Formula	Space group	Theory	Result
Y3Fe4Sn4	Immm, No. 71	PBE	largest spin moment on one atom 2.380 μB
RbKCuBr4	I-4m2, No. 119	r2SCAN	volume 37.8 Å³ per atom